Computed values

| Compound | Space group | Case | Functional | Remark | Result |
|---|---|---|---|---|---|
| gas-phase protolysis Pt(MeCp)(CH3)2I + HI → Pt(MeCp)(CH3)I2 + CH4 | - | - | r²SCAN-D4//ωB97X-D3(BJ) | the same calculation in ωB97M-V missed its lab check on transition metals' reaction enthalpies | H(products) − H(reactants) at 298 K -102.2 kJ/mol |
| 4H-SiC | P63mc | Al on C's site, on the hexagonal site of C, net spin 1 μB at charge 0 and 0 μB at charge -1, in a metastable form at charge -1 | HISS | the same atoms are lower as another defect; from an extrapolated curve; such barriers missed their lab check, and real ones can be far lower | classical h⁺ capture barrier (CCD curve crossing, q_initial = -1) 2.23 eV |
| gas-phase dissociative electron attachment e⁻ + Sc(NEtMe)2(OH) → Sc(NEtMe)2⁻ + OH | - | - | B2GP-PLYP-D3(BJ)//ωB97X-D3(BJ) | not checked against measurements | 0 K thermochemical limit for the reaction 5.03 eV |
| orthorhombic hafnium oxide | Pca21 | defect pair of Ti substituting for Hf and H in an interstitial position (Ti_{Hf}–H_{i}), charge 0, C1 symmetry, local vibrational mode: the highest of 3, mainly a stretch of O-H | r2SCAN | - | harmonic vibrational frequency 3622 cm^-1; harmonic LVM frequency ω after D-for-H substitution at the defect 2633 cm^-1; harmonic vibrational frequency with ¹⁸O substituted for ¹⁶O at an O site 0.97 Å from the defect H atom 3610 cm^-1 |
| a shorted capacitor of wurtzite Al0.67Sc0.33N (0001) between Mo(110) electrodes | - | 8 cation planes thick, ordered alloy with zigzag chains of the rarer cation, bcc Mo strained to fit the film, abrupt single-domain model, with Ru in place of the metal of the electrode's first plane at its top interface, polarized toward the top interface, at the interface that the polarization points toward | r²SCAN+rVV10 | not checked against measurements; an electrode reconstructed | interlayer spacing between the last cation layer of the film and the first electrode layer 2.31 angstrom; buckling of the interfacial electrode plane 0.44 angstrom; net charge of the nearer electrode half by Bader partitioning, normalised to interface area -4.37 e/nm²; average atoms-in-molecules (AIM) charge q(N) of the film's outermost nitrogen -2.18 e; largest outward offset of the film's N from its terminal cation layer -0.43 angstrom |
| ZnO in the P63mc structure containing 5.9×10²⁰ iodine impurities per cubic centimeter on 1.39% of the oxygen lattice positions | - | periodic dopants in the neutral charge state, lattice vectors of the r2SCAN-relaxed undoped host, spin-orbit effects omitted | LAK on r²SCAN geometries | the same calculation in HSE06 missed its lab check | Moss–Burstein shift from rigid-band filling of the pure host to the same electron concentration 0.923 eV; Drude effective mass of the dopant-free host with as many conduction electrons, modelled with rigid bands 0.398 m_0; bare plasma energy for the same number of electrons in the rigid bands of the undoped host 1.43 eV |
| gaseous Hf(SH)4 | - | name: tetrakis(sulfanyl)hafnium | binary-encounter-Bethe (BEB) theory on G0W0 levels//ωB97X-D3(BJ) | not checked against measurements | Maxwellian electron-impact ionization rate coefficient at T_e = 2 eV 7.7e-16 m³/s; Maxwellian electron-impact ionization rate coefficient at T_e = 3 eV 6.1e-15 m³/s; Maxwellian electron-impact ionization rate coefficient at T_e = 5 eV 3.7e-14 m³/s; Maxwellian electron-impact ionization rate coefficient at T_e = 10 eV 1.8e-13 m³/s |
| hydrogenated amorphous silicon, with 10% H (modelled as H12Si108) | - | reaction Si-H + HBr → Si-Br + H2 of one molecule with one Si-H bond, at one 1.5 Å bond picked as typical, with the attacked Si bonded to H at 1.50, Si at 2.33, Si at 2.35 and Si at 2.48 Å, and the leaving H to 1 Si | rev-vdW-DF2 on r²SCAN+rVV10 geometries | the same calculation in r2SCAN+rVV10 missed its lab check on reaction energies; a learned potential made the glass; some cells of the glass have a lower form | final-state energy relative to the free reactant molecule and pristine glass (by-product in the gas phase, negative if exoergic) -0.41 eV |
| zinc blende gallium arsenide | F-43m | W in an interstitial position (W_{i}), spin-polarized, total moment 2 μB at charge state +2 and 1 μB at charge state +1 | HSE06 | - | ΔQ (+2/+1) 3.01 amu^½ Å; ΔR_max between charge states +2 and +1 0.13 angstrom |
| MoO2Br2 adsorbed on Mo/Si-terminated tetragonal MoSi2(110) | - | - | optB88-vdW//rev-vdW-DF2 | the same calculation in rev-vdW-DF2 missed its lab check | adsorption energy (negative values indicate binding) -3.98 eV; formation energy (reference phases: Mo(s), HBr(g), H2O(g), H2(g)) -4.95 eV |
| step in which adsorbed CH3OH and adsorbed F react to give adsorbed CH3O and adsorbed HF on Ir(100) | - | - | harmonic transition-state theory on optB88-vdW//rev-vdW-DF2 | the same calculation in rev-vdW-DF2 missed its lab check on barriers | log10 of the backward rate constant in site⁻¹ s⁻¹ at 300 °C and unit coverages 10.8 |
| Ti(C6H6)2(NH3)(ads) → Ti(C6H6)(NH3)(ads) + C6H6(ads) on mixed-terminated (N/Ti) TiN(100) | - | - | RPBE//rev-vdW-DF2 | this method puts whole depositions too far uphill | reaction energy at infinite separation of the adsorbed species -0.23 eV |
| polar o-Hf0.5Zr0.5O2 co-doped on the cation sublattice with Zn (3.12%) and W (3.12%) | - | 0 GPa, one Hf15Zr15ZnWO64 quasirandom supercell, spatially uniform +P to −P switching, tetragonal pathway | r²SCAN+rVV10 | not checked against measurements; the tetragonal structure is no minimum here, so the path may pass by others | ferroelectric switching barrier 53.2 meV per formula unit; end-point energy difference of the switching path (final minus initial) at fixed dopant arrangement -0.1 meV per formula unit; half the switched polarization along c 53.1 μC/cm2 |
| pristine (110) surface of rutile TiO2 | - | ordered monolayer of the carboxylic acid C5H10O2 (R-COOH → RCOO* + H*, R = butyl, H* on a surface anion) | rev-vdW-DF2 | not checked against measurements; sensitive to the slab's thickness; a small difference, which magnifies errors; at one density or more, not every molecule is bonded to the surface; at one density or more, protons moved, so the layer isn't quite the equation's product | reaction energy per additional molecule as coverage goes from 3.49 to 5.23 nm⁻² (negative if favourable) -1.0 eV |
| Hf(NH)I3* dissociation to HfNI3* + H* on the HfN(100) surface exposing both Hf and N | - | - | optB88-vdW//rev-vdW-DF2 | this method puts whole depositions too far uphill | reaction energy at infinite separation of the adsorbed species 0.22 eV |
| diamond-cubic germanium | Fd-3m | defect pair of a N substitutional and O in an interstitial position (N_{Ge}–O_{i}), at the measured lattice, charge 0, spin 1/2, about C1 symmetry, nucleus: N with 3 Ge at 1.92 to 1.97 Å, part of the defect, 3.03 Å from the atom with the most spin | HSE06 | - | ¹⁴N isotropic hyperfine coupling constant 38.2 MHz; ¹⁴N anisotropic hyperfine constant b (A∥ = a + 2b) 3.87 MHz; ¹⁴N nuclear quadrupole coupling constant -3.73 MHz; asymmetry parameter of the electric-field-gradient (EFG) tensor 0.31; atomic spin population (Voronoi partitioning) 0.096 electrons; s-projected spin magnetization within the atom's PAW sphere 0.013 electrons |